bare Al(111), surface Al atom (bonded to 9 Al, and to Cl of the adsorbate; 0.2 Å above the adsorbate-free surface's top heavy atom) beside reacted SiHCl3 (split into Cl2HSi (on Al) and Cl (on Al)), coverage 0.91 per nm²
functional: PBEsol ΔSCF on r2SCAN+rVV10 geometries
remark: its lab check passed, but had no case like this; other products may be lower
core-level Al 2p3/2 binding energy (from the Fermi level, calibrated to one measured line): 73.00 eV
core-level Al 2p3/2 binding-energy shift (relative to the substrate's own line): 0.36 eV

clean amorphous Al2O3, surface Al atom (bonded to 3 O, and to C of the adsorbate; level with the adsorbate-free surface's top heavy atom) beside intact adsorbed InMe3, adsorbate coverage of 0.90 per nm²
functional: r2SCAN ΔSCF on r2SCAN+rVV10 geometries
remark: its lab check passed, but had no case like this; one small patch, and a learned potential made the glass; partly dissociated, with a bond stretched by over 18%; its calibration, in a metal, may not carry over; at best metastable, as a reacted form is lower
core-level Al 2p3/2 binding energy (from the vacuum level of the adsorbate-free surface, calibrated to one measured line): 78.78 eV

clean AlN(10-10) slab, surface Al atom (bonded to 3 N, and to Cl of the adsorbate; level with the adsorbate-free surface's top heavy atom; Al-N 1.88 to 1.94 Å, Al-adsorbate Cl 2.33 Å; one of 2 alike) beside the adsorbed product of the step TiCl4 → TiCl3* + Cl*, adsorbate coverage of 1.08 per nm²
functional: HSE06 ΔSCF on r2SCAN+rVV10 geometries
remark: its lab check passed, but had no case like this; its calibration, in a metal, may not carry over; the product may have lower forms
core-level Al 2p3/2 binding energy (from the vacuum level of the adsorbate-free surface, calibrated to one measured line): 78.76 eV

clean Co(0001) surface, Al atom (in C2H6Al; bonded to 2 C, and to 3 Co of the surface) of the adsorbed product of the step AlMe3 → AlMe2* + Me*, adsorbate coverage of 1.19 per nm²
functional: PBEsol ΔSCF on r2SCAN+rVV10 geometries
remark: its lab check passed, but had no case like this; its calibration, in a metal, may not carry over; the product may have lower forms
core-level Al 2p3/2 binding energy (from the Fermi level, calibrated to one measured line): 72.23 eV

Si0.5Ge0.5(100)-(2×1), with one H on each dimer atom, Al atom (in AlCl2; bonded to 2 Cl, and to Si of the surface) of the adsorbed product of the step Si-H* + AlCl3 → Si-AlCl2* + HCl, coverage 0.82 per nm²
functional: HSE06 ΔSCF on r2SCAN+rVV10 geometries
remark: its lab check passed, but had no case like this; one random arrangement of the alloy; its calibration, in a metal, may not carry over; the product may have lower forms
core-level Al 2p3/2 binding energy (from the vacuum level of the adsorbate-free surface, calibrated to one measured line): 79.34 eV

bare cubic TaN(100), distorted, Al atom (bonded to 2 C and Cl, and to N of the surface) of intact adsorbed AlMe2Cl, coverage 0.65 per nm²
functional: r2SCAN ΔSCF on r2SCAN+rVV10 geometries
remark: its lab check passed, but had no case like this; the thin slab distorts; the surface is metastable, as it has a lower form; the slab is probably too thin, so it may be 0.4 eV off; its calibration, in a metal, may not carry over
core-level Al 2p3/2 binding energy (from the Fermi level, calibrated to one measured line): 74.23 eV

bare NiAl(110), surface Al atom (bonded to 6 Ni and 3 Al, and to Cl and W of the adsorbate; 0.1 Å above the adsorbate-free surface's top heavy atom) beside intact adsorbed WCl6, coverage 1.08 per nm²
functional: r2SCAN ΔSCF on r2SCAN+rVV10 geometries
remark: its lab check passed, but had no case like this; partly dissociated, with a bond stretched by over 18%; may be in another magnetic state; its calibration, in a metal, may not carry over; at best metastable, as a reacted form is lower
core-level Al 2p3/2 binding energy (from the Fermi level, calibrated to one measured line): 72.82 eV

α-cristobalite SiO2(101) with 4.9 single silanols per nm², Al atom (in C2H6Al; bonded to H and C, and to 2 O of the surface) of the adsorbed product of the step O-AlEt2* → O-AlHEt* + CH2=CH2 (earlier: AlEt3 monomer binds at O-H and loses Et as C2H6), coverage 0.61 per nm²
functional: PBEsol ΔSCF on r2SCAN+rVV10 geometries
remark: its lab check passed, but had no case like this; its calibration, in a metal, may not carry over; the product may have lower forms
core-level Al 2p3/2 binding energy (from the vacuum level of the adsorbate-free surface, calibrated to one measured line): 79.08 eV

hydroxylated monoclinic HfO2(-111), with 2.3 terminal OH and 2.3 bridging OH per nm², Al atom (in AlClHO; bonded to O and Cl, and to 2 O of the surface) of the adsorbed product of the step O-AlMeCl* + H2O → O-AlCl(OH)* + CH4 (earlier: AlMe2Cl monomer binds at O-H and loses Me as CH4), coverage 0.76 per nm²
functional: HSE06 ΔSCF on r2SCAN+rVV10 geometries
remark: its lab check passed, but had no case like this; its calibration, in a metal, may not carry over; the product may have lower forms
core-level Al 2p3/2 binding energy (from the vacuum level of the adsorbate-free surface, calibrated to one measured line): 79.57 eV